[r²SCAN] La2Zn3Al6 (P-62m): real part ε1 of the complex permittivity for 633 nm light = 8.0, ε2 at 633 nm = 42
[r²SCAN] Ag8Au3 (C2/m, monoclinic): real part ε1 of the complex permittivity for 633 nm light = -17, ε2 at 633 nm = 2.2
[r²SCAN] Sc4CuGaAl2 (R-3m): real part ε1 of the complex permittivity for 633 nm light = 1.3, ε2 at 633 nm = 24
[r²SCAN] Y4Ag3In (R-3m): real part ε1 of the complex permittivity for 633 nm light = -1.2, ε2 at 633 nm = 11
[r²SCAN] Ta3Nb2 (I4/mmm, tetragonal): real part ε1 of the complex permittivity for 633 nm light = -2.9, ε2 at 633 nm = 9.2
[r²SCAN] Y5IrZn4 (P4/mmm, tetragonal): real part ε1 of the complex permittivity for 633 nm light = -1.1, ε2 at 633 nm = 15
[r²SCAN] YbAu3Ga7 (R-3c): real part ε1 of the complex permittivity for 633 nm light = -9.1, ε2 at 633 nm = 35
[r²SCAN] ZrZnGe (P4/nmm, tetragonal): real part ε1 of the complex permittivity for 633 nm light = 9.4, ε2 at 633 nm = 18
[r²SCAN] Pd2SnBi (Pbcm, orthorhombic): real part ε1 of the complex permittivity for 633 nm light = -17, ε2 at 633 nm = 13
[r²SCAN] Ca3Cu8Ag (R3m, rhombohedral): real part ε1 of the complex permittivity for 633 nm light = -9.0, ε2 at 633 nm = 9.6
[r²SCAN] Ba2NiSn6 (P-3m1, trigonal): real part ε1 of the complex permittivity for 633 nm light = 0.01, ε2 at 633 nm = 20
[r2SCAN+rVV10] La6BiAs2Se3 (C2/m, monoclinic): real part ε1 of the complex permittivity for 633 nm light = 7.0, ε2 at 633 nm = 3.0
[r²SCAN] LiPaIr (P4/nmm): real part ε1 of the complex permittivity for 633 nm light = 7.9, ε2 at 633 nm = 13
[r²SCAN] Sc8Ni2Rh (C2/m, monoclinic): real part ε1 of the complex permittivity for 633 nm light = 2.0, ε2 at 633 nm = 16
[r²SCAN] ZrMo2B4 (Immm): real part ε1 of the complex permittivity for 633 nm light = -4.7, ε2 at 633 nm = 25
[r²SCAN] La4Au (I4/m, tetragonal): real part ε1 of the complex permittivity for 633 nm light = -12, ε2 at 633 nm = 23